Compound; Space group; System; Functional; Remark; Activation energy of diffusion at a fixed vacancy concentration [eV]
ScAl; Pm-3m, no. 221; Cd diffusing by the vacancy mechanism, on the Sc sublattice, in a pair with one Sc vacancy; PBEsol on r2SCAN geometries; "the same calculation in r2SCAN missed its lab check; the whole cell distorts, so it may depend on the cell's size; an upper bound"; 1.48
IrAl; Pm-3m, no. 221; Ru diffusing by the vacancy mechanism, on the Ir sublattice, in a pair with one Ir vacancy; PBEsol on r2SCAN geometries; "the same calculation in r2SCAN missed its lab check; an upper bound"; 5.19
titanium diboride (TiB2); P6/mmm, no. 191; vanadium diffusing by the vacancy mechanism, on the Ti sublattice, in a pair with one Ti vacancy; DFT-r2SCAN; "this method missed its lab check; may not be converged with the cell's size"; 5.74
dinickel silicide (Ni2Si); Pnma, no. 62; Sc diffusing by the vacancy mechanism, substitutional on the Ni site, paired with a Ni vacancy, b < a < c setting; RPBE on r2SCAN geometries; the same calculation in r2SCAN missed its lab check; 1.41